Calculated properties

| Compound | System | Functional | Remark | ¹⁷O QCC (C_Q) [MHz] | Asymmetry parameter η of the electric field gradient tensor |
|---|---|---|---|---|---|
| melt-quenched amorphous InGaZnO₄ (quench rate 3 K/ps) | O atom (bonded to 3 In; to 3 In and 1 Zn without the defect; 3.77 Å from the defect) at an O vacancy (charge +2; the missing O was bonded to 1 In, 1 Ga and 2 Zn; nearest metals Zn at 2.2 Å, In at 2.5 Å, Ga at 2.7 Å, Zn at 3.0 Å and In at 3.5 Å) | r2SCAN | such values missed their lab check; a learned potential made the glass; includes a lasting rearrangement of the glass | 5.46 | 0.32 |